Computed values

| compound | symmetry | system | method | result |
|---|---|---|---|---|
| Fe4RbCsAs4 | Cmmm, no. 65 | under biaxial strain of -2.4% in the (100) plane | PET-OMat-S (machine-learned potential) | average volume per atom 21.0 Å³ per atom |
| NiGe (nickel germanide) | Pm-3m, no. 221 | - | PET-OMat-S (machine-learned potential) | C11 140.6 GPa; C12 124.9 GPa; C44 -3.42 GPa |